Computed values

Hf4O (space group Cmce)
functional: r2SCAN
mean atomic volume: 18 Å³/atom

As4Mn (space group C2/m)
functional: r2SCAN
shear modulus: 29 GPa
Young's modulus (Y): 69 GPa

Ag8HgCd3Zn12Ga8S32 (space group P1)
functional: r2SCANh
formation energy per atom: -0.8 eV per atom

AgIn (space group Pnma), (210) surface
functional: RPBE
workfunction: 3.9 eV

(0001)-oriented S3SbSc surface (space group R3m)
functional: r2SCAN+D4
remark: may be polar
surface formation energy: 0.2 J m-2

ordered MgTe0.6Se0.4 (space group I-4m2)
functional: r2SCAN
K_0: 42 GPa

(01-12)-oriented SnTe2Tl surface (space group P-3m1)
functional: r2SCAN+rVV10
surface formation energy: 0.4 J m-2

Ga6LaPt4 (space group P-6m2)
functional: r2SCAN+rVV10
net spin moment: 0.0 Bohr magnetons per atom

low-temperature Cu7PS6
functional: r2SCAN
remark: no self-trapped carrier was found
self-trapped hole (STH) binding energy: 0.00 eV

Ba8SrZn7As8F8 (space group I-4m2)
functional: r2SCANh
volumetric mass density: 5.55 g/cm3
energy above the lowest-energy combination of other phases: 55 meV per atom

pentaniobium trisilicide (space group I4/mcm)
functional: r2SCAN
shear modulus: 135 GPa
Young's modulus (Y): 331 GPa
experiment: Young's modulus 330 GPa

(110)-oriented Cs12F28Ir3Mn surface (space group Immm)
functional: r2SCAN
surface formation energy: 0.2 J m-2

NaLaAgSi3 (space group Fmmm)
functional: r2SCAN
net spin moment: 0.0 Bohr magnetons per atom

Ba3Sc2WO9 (space group P-3m1), neutral O vacancy
functional: r2SCAN
vacancy-induced change in total magnetic moment: 0.23 μ_B

Ag9SrZn2 (space group I41/amd)
functional: r2SCAN
mean atomic volume: 19 Å³/atom

AlB2-type titanium diboride
functional: PBEsol
volumetric mass density: 4.60 g/cm3
energy above the lowest-energy combination of other phases: -266 meV per atom
electronic DOS g(E_F): 0.13 per eV per atom
experiment: density 4.5 g/cm³ (hexagonal, hP3)

beta-CdP2 (space group P43212), Cd vacancy
functional: the study of a defect in DD-RSH-CAM (with r2SCAN's lattice and size correction)
DD-RSH-CAM donor transition level below the conduction band minimum: 1.92 eV
acceptor charge transition level (CTL) of the defect above E_V in DD-RSH-CAM: 0.62 eV
min(E_T − E_V, E_C − E_T) for the deepest defect level in DD-RSH-CAM: 0.89 eV

calcium stannate (space group C2/m)
functional: r2SCAN
net spin moment: 0.0 Bohr magnetons per atom

RuAsTe (space group P21/c)
functional: DD-r2SCANH with spin-orbit coupling
computed electronic band gap: 1.4 eV

Ca2Pt2Sn (space group C2/c)
functional: r2SCAN+rVV10
mean atomic volume: 22 Å³/atom

Y5Ru2O12 (space group C2/m)
functional: HSE06
computed electronic band gap: 2.2 eV

Bi2Ca3Tl (space group P4/mmm)
functional: r2SCAN+rVV10
mean atomic volume: 30 Å³/atom

MgNiIn (space group Fddd), (010) surface, no spin
functional: PBEsol
surface formation energy: 1.3 J m-2

O32Sr16TiV7 (space group P4/mmm)
functional: r2SCAN+U
remark: the magnetic order is undecided
net spin moment: 0.0 Bohr magnetons per atom

Ba3F12Sc2 (space group P4/mbm)
functional: r2SCAN+rVV10
shear modulus: 31 GPa
Young's modulus (Y): 82 GPa

InLa3O6 (space group Cmc21)
functional: r2SCAN
volumetric mass density: 6.33 g/cm3
energy above the lowest-energy combination of other phases: 29 meV per atom
atomisation energy per atom: 6.33 eV per atom

Rb2SnTe5 (space group I4/mcm)
functional: the study of doping limits (r2SCAN+rVV10, against HSE06's band edges)
n-type Fermi-level limit below E_C: 0.011 eV

orthorhombic perovskite barium uranate(IV)
functional: r2SCAN+rVV10
formation energy per atom: -3.4 eV per atom
experiment: BaUO3 (phase not stated): formation enthalpy -1690 kJ/mol (single crystal, 298.15 K, selected value from critical review)

(103)-oriented Cu2Ge2Th surface (space group I4/mmm)
functional: r2SCAN
workfunction: 3.8 eV

GaO6Y3 (space group R-3)
functional: r2SCAN+rVV10
shear modulus: 64 GPa
Young's modulus (Y): 169 GPa

In6O12W (space group R-3), Fe_{i}
functional: the study of a defect in HSE06 (with r2SCAN's lattice and size correction)
donor level below the CBM (HSE06): 0.03 eV
deepest defect transition level measured from the nearer of the VBM and CBM (HSE06): 1.31 eV

Al31Ge16S16Sb (space group P2)
functional: an optimally tuned hybrid with spin-orbit coupling
computed electronic band gap: 1.4 eV